Calculated properties

AlH2(acac) adsorbed on Al-terminated θ-CuAl2(001), acac: acetylacetonate by detailed balance with unit sticking on rev-vdW-DF2 (remark: this method missed its lab check on binding energies; the surface itself rearranges) -> log10 of the desorption rate constant in s⁻¹ at 200 °C -3.5, log10 of the desorption rate constant in s⁻¹ at 300 °C 0.6, log10 of the desorption rate constant in s⁻¹ at 400 °C 3.4
surface-bound AlH$_2$F on aluminum-terminated Al$_3$Ta(110) by detailed balance with unit sticking on r²SCAN+rVV10//rev-vdW-DF2 (remark: the same calculation in rev-vdW-DF2 missed its lab check on binding energies) -> log10 of the desorption rate constant in s⁻¹ at 200 °C -6.9, log10 of the desorption rate constant in s⁻¹ at 300 °C -2.7, log10 of the desorption rate constant in s⁻¹ at 400 °C 0.2
AlH2(N(CH3)2) adsorbed on Al/Rh-terminated RhAl(110) by detailed balance with unit sticking on r²SCAN+rVV10//rev-vdW-DF2 (remark: the same calculation in rev-vdW-DF2 missed its lab check on binding energies) -> log10 of the desorption rate constant in s⁻¹ at 200 °C -22.5, log10 of the desorption rate constant in s⁻¹ at 300 °C -15.8, log10 of the desorption rate constant in s⁻¹ at 400 °C -11.2
C(CH$_2$CH$_3$)(SiH$_3$)CHCHCHCH ring adsorbed on Ni/Si-terminated NiSi(111) by detailed balance with unit sticking on optB88-vdW//rev-vdW-DF2 (remark: the same calculation in rev-vdW-DF2 missed its lab check on binding energies; some starts fell apart, so it may be short-lived) -> log10 of the desorption rate constant in s⁻¹ at 200 °C 1.7, log10 of the desorption rate constant in s⁻¹ at 300 °C 4.8, log10 of the desorption rate constant in s⁻¹ at 400 °C 7.0
surface-bound C$_2$H$_6$ on silicon-terminated Mo$_5$Si$_3$(110) by detailed balance with unit sticking on r²SCAN+rVV10//rev-vdW-DF2 (remark: the same calculation in rev-vdW-DF2 missed its lab check on binding energies) -> log10 of the desorption rate constant in s⁻¹ at 200 °C 11.3, log10 of the desorption rate constant in s⁻¹ at 300 °C 11.6, log10 of the desorption rate constant in s⁻¹ at 400 °C 11.8
AlI adsorbed on Mo(321) by detailed balance with unit sticking on RPBE//rev-vdW-DF2 (remark: the same calculation in rev-vdW-DF2 missed its lab check on binding energies) -> log10 of the desorption rate constant in s⁻¹ at 200 °C -19.3, log10 of the desorption rate constant in s⁻¹ at 300 °C -13.1, log10 of the desorption rate constant in s⁻¹ at 400 °C -8.8
Al(EtCp)Cl2 adsorbed on Al-terminated RuAl(100) by detailed balance with unit sticking on r²SCAN+rVV10//rev-vdW-DF2 (remark: the same calculation in rev-vdW-DF2 missed its lab check on binding energies) -> log10 of the desorption rate constant in s⁻¹ at 200 °C -5.8, log10 of the desorption rate constant in s⁻¹ at 300 °C -1.5, log10 of the desorption rate constant in s⁻¹ at 400 °C 1.5
atomic Br adsorbed on Mo/Si-terminated tetragonal MoSi2(110) by detailed balance with unit sticking on RPBE//rev-vdW-DF2 (remark: the same calculation in rev-vdW-DF2 missed its lab check on binding energies) -> log10 of the desorption rate constant in s⁻¹ at 200 °C -15.5, log10 of the desorption rate constant in s⁻¹ at 300 °C -10.4, log10 of the desorption rate constant in s⁻¹ at 400 °C -6.8
RhCl(CO)$_2$ adsorbed on the Rh(211) surface by detailed balance with unit sticking on r²SCAN+rVV10//rev-vdW-DF2 (remark: the same calculation in rev-vdW-DF2 missed its lab check on binding energies; some starts fell apart, so it may be short-lived; the slab's lower magnetic state isn't used) -> log10 of the desorption rate constant in s⁻¹ at 200 °C -34.4, log10 of the desorption rate constant in s⁻¹ at 300 °C -25.4, log10 of the desorption rate constant in s⁻¹ at 400 °C -19.1
surface-bound SiCl$_2$I$_2$ on silicon-terminated Mo$_3$Si(110) by detailed balance with unit sticking on RPBE//rev-vdW-DF2 (remark: the same calculation in rev-vdW-DF2 missed its lab check on binding energies) -> log10 of the desorption rate constant in s⁻¹ at 200 °C 11.7, log10 of the desorption rate constant in s⁻¹ at 300 °C 12.6, log10 of the desorption rate constant in s⁻¹ at 400 °C 13.3
SiCl$_2$I$_2$ on Ni-terminated δ-Ni$_2$Si(100), axes b < a < c by detailed balance with unit sticking on RPBE//rev-vdW-DF2 (remark: the same calculation in rev-vdW-DF2 missed its lab check on binding energies; some starts fell apart, so it may be short-lived) -> log10 of the desorption rate constant in s⁻¹ at 200 °C 12.7, log10 of the desorption rate constant in s⁻¹ at 300 °C 13.5, log10 of the desorption rate constant in s⁻¹ at 400 °C 14.0
CH$_2$CHCCH* on Al/Ir-terminated IrAl(110) by detailed balance with unit sticking on r²SCAN+rVV10//rev-vdW-DF2 (remark: the same calculation in rev-vdW-DF2 missed its lab check on binding energies) -> log10 of the desorption rate constant in s⁻¹ at 200 °C -15.6, log10 of the desorption rate constant in s⁻¹ at 300 °C -9.5, log10 of the desorption rate constant in s⁻¹ at 400 °C -5.2
cyclo[C(CH2CH3)CH2CH2CH2CH] adsorbed on Ru(10-11) by detailed balance with unit sticking on rev-vdW-DF2 (remark: this method missed its lab check on binding energies) -> log10 of the desorption rate constant in s⁻¹ at 200 °C -0.4, log10 of the desorption rate constant in s⁻¹ at 300 °C 2.8, log10 of the desorption rate constant in s⁻¹ at 400 °C 5.1
CH3NCCH2 adsorbed on Si-terminated IrSi(011) (axes b < a < c) by detailed balance with unit sticking on r²SCAN+rVV10//rev-vdW-DF2 (remark: the same calculation in rev-vdW-DF2 missed its lab check on binding energies) -> log10 of the desorption rate constant in s⁻¹ at 200 °C -12.9, log10 of the desorption rate constant in s⁻¹ at 300 °C -7.3, log10 of the desorption rate constant in s⁻¹ at 400 °C -3.5
Al(N(CH$_3$)$_2$)3/CoAl(110) (Al/Co-terminated) by detailed balance with unit sticking on r²SCAN+rVV10//rev-vdW-DF2 (remark: the same calculation in rev-vdW-DF2 missed its lab check on binding energies; the slab's lower magnetic state isn't used) -> log10 of the desorption rate constant in s⁻¹ at 200 °C -8.7, log10 of the desorption rate constant in s⁻¹ at 300 °C -3.9, log10 of the desorption rate constant in s⁻¹ at 400 °C -0.6
Al(CH$_3$CH(CH$_2$)CH$_3$)Cl$_2$ on the Al/Ni-terminated NiAl(110) surface by detailed balance with unit sticking on optB88-vdW//rev-vdW-DF2 (remark: the same calculation in rev-vdW-DF2 missed its lab check on binding energies) -> log10 of the desorption rate constant in s⁻¹ at 200 °C -1.3, log10 of the desorption rate constant in s⁻¹ at 300 °C 2.1, log10 of the desorption rate constant in s⁻¹ at 400 °C 4.4
SiF$_2$/t-WSi$_2$(112) (Si-terminated) by detailed balance with unit sticking on optB88-vdW//rev-vdW-DF2 (remark: the same calculation in rev-vdW-DF2 missed its lab check on binding energies) -> log10 of the desorption rate constant in s⁻¹ at 200 °C -1.4, log10 of the desorption rate constant in s⁻¹ at 300 °C 1.8, log10 of the desorption rate constant in s⁻¹ at 400 °C 4.0
SiH$_3$N(CH$_3$)$_2$ on the Si/Ti-terminated C54 TiSi$_2$(131) surface (a < b < c setting) by detailed balance with unit sticking on optB88-vdW//rev-vdW-DF2 (remark: the same calculation in rev-vdW-DF2 missed its lab check on binding energies; some starts fell apart, so it may be short-lived) -> log10 of the desorption rate constant in s⁻¹ at 200 °C -0.2, log10 of the desorption rate constant in s⁻¹ at 300 °C 3.0, log10 of the desorption rate constant in s⁻¹ at 400 °C 5.2
CH3NH2 adsorbed on Si-terminated TiSi(210) (axes b < c < a) by detailed balance with unit sticking on rev-vdW-DF2 (remark: this method missed its lab check on binding energies) -> log10 of the desorption rate constant in s⁻¹ at 200 °C 2.7, log10 of the desorption rate constant in s⁻¹ at 300 °C 5.1, log10 of the desorption rate constant in s⁻¹ at 400 °C 6.7
Co(CO)4 adsorbed on Co(0001) by detailed balance with unit sticking on rev-vdW-DF2 (remark: this method missed its lab check on binding energies; a ligand is bound by another atom than usual) -> log10 of the desorption rate constant in s⁻¹ at 200 °C -18.9, log10 of the desorption rate constant in s⁻¹ at 300 °C -12.1, log10 of the desorption rate constant in s⁻¹ at 400 °C -7.4
fluorine adatom on the silicon-terminated CoSi$_2$(111) surface by detailed balance with unit sticking on optB88-vdW//rev-vdW-DF2 (remark: the same calculation in rev-vdW-DF2 missed its lab check on binding energies) -> log10 of the desorption rate constant in s⁻¹ at 200 °C -37.8, log10 of the desorption rate constant in s⁻¹ at 300 °C -28.7, log10 of the desorption rate constant in s⁻¹ at 400 °C -22.3
cyclo[CH$_2$CH$_2$CH$_2$CH$_2$CH$_2$CH$_2$CH$_2$CH$_2$] on Si-terminated PtSi(011) (axes b < a < c) by detailed balance with unit sticking on r²SCAN+rVV10//rev-vdW-DF2 (remark: the same calculation in rev-vdW-DF2 missed its lab check on binding energies) -> log10 of the desorption rate constant in s⁻¹ at 200 °C 9.9, log10 of the desorption rate constant in s⁻¹ at 300 °C 11.0, log10 of the desorption rate constant in s⁻¹ at 400 °C 11.7
EtCpH adsorbed on Ru/Si-terminated CsCl-type RuSi(110), EtCpH: 1-ethylcyclopentadiene by detailed balance with unit sticking on r²SCAN+rVV10//rev-vdW-DF2 (remark: the same calculation in rev-vdW-DF2 missed its lab check on binding energies) -> log10 of the desorption rate constant in s⁻¹ at 200 °C 2.7, log10 of the desorption rate constant in s⁻¹ at 300 °C 5.5, log10 of the desorption rate constant in s⁻¹ at 400 °C 7.4